Computed values

[r2SCAN meta-GGA] BaCaCuHgO₄ (P4mm, no. 99): theoretical density = 6.23 g/cc, energy above the lowest-energy combination of other phases = 77 meV atom⁻¹, cohesive energy = 4.30 eV atom⁻¹
[r2SCAN meta-GGA] Li₂CaMgC₄N₂ (Cm, no. 8): net spin moment = 0.00 μB per atom
[r2SCAN meta-GGA] LiSrGaAs₂ (P2/m, no. 10): ΔHf = -0.95 eV atom⁻¹
[DFT (PBEsol)] Ti2Co4CdSn (R-3m): net spin moment = 0.26 μB per atom
[DFT (PBEsol)] CsSbTeO₆ (Imma, no. 74): theoretical density = 5.89 g/cc
[r²SCAN+rVV10] β-K2SO4-type Rb₂MoO₄: theoretical density = 3.99 g/cc, energy above the lowest-energy combination of other phases = 7 meV atom⁻¹, cohesive energy = 5.01 eV atom⁻¹; vs experiment: density 3.831 g/cm³ (II, orthorhombic, Pmcn setting, X-ray powder diffraction)
[r2SCAN meta-GGA] Lu₄NiGa (Imm2, no. 44), spin-unpolarized: theoretical density = 10.02 g/cc, cohesive energy = 4.54 eV atom⁻¹, DOS at EF = 0.635 per eV per atom
[r2SCAN meta-GGA] Sn (Pmma, no. 51): net spin moment = 0.00 μB per atom
[r2SCAN meta-GGA] LiIn₂SbO₆ (R3, no. 146): computed bandgap = 2.40 eV
[r2SCAN meta-GGA] LuCo₄B₄ (P4₂2₁2, no. 94) (remark: the magnetic order is undecided): maximum on-site magnetic moment = 0.39 μB, saturation magnetization = 0.00 T, magnitude of the spin polarization at the Fermi level = 0.0 %, energy of the lowest non-ferromagnetic order relative to the ferromagnetic state = -3 meV per magnetic atom
[DFT (PBE)] CsLiPb2 (Fd-3m): cell volume per atom = 40.7 Å3/atom
[r²SCAN+rVV10] KVMoO₆ (P1, no. 1): G-modulus = 18 GPa, Young's modulus (Y) = 45 GPa